Simulation summary

Within r2SCAN+D3(BJ), a nanosheet of ordered W₀.₅Mo₀.₅Se₂ (C2/m, monoclinic) (layer count 2) is found to have an E_vac − E_VBM of 5.3 eV. Within DFT (LDA), PbWS₄(001) (I4₁/a, tetragonal) (thickness t = 15.5 Å) is found to have an E_vac − E_VBM of 6.1 eV. A (110)-oriented film of Si₂N₂O (disilicon dinitride oxide) (about 14 Å thick, with antimony in place of the outermost nitrogen) was studied in DFT (r2SCAN), where its E_vac − E_VBM equals 5.2 eV. A sheet of WMoSTe3 (Cm) (1 layer) was studied in DFT (LDA) (remark: doubtful), where its E_vac − E_VBM equals 5.4 eV.